Calculated properties

- the gas-phase ion-pair formation e⁻ + iPr → CH3CH⁺ (rearranged) + CH3⁻ + e⁻, parent molecule: isopropyl radical: CCSD(T)//ωB97X-D3(BJ) (remark: not checked against measurements) 0 K thermochemical limit for the reaction 11.49 eV
- formation of the Si(OSiH3)⁺/F⁻ ion pair in electron collisions with free SiF(OSiH3) molecules: ωB97M-V//ωB97X-D3(BJ) (remark: not checked against measurements) 0 K thermochemical limit for the reaction 9.34 eV
- e + GeCl2I2 → I + GeCl2I+ + 2e (dissociative ionization, gas phase): r2SCAN-D4//ωB97X-D3(BJ) (remark: not checked against measurements) 0 K thermochemical limit for the reaction 10.56 eV
- gas-phase dissociative electron attachment e⁻ + tBuNH2 → (CH3)2CNH2⁻ + CH3, parent molecule: tert-butylamine: CCSD(T)//ωB97X-D3(BJ) (remark: not checked against measurements) 0 K thermochemical limit for the reaction 3.67 eV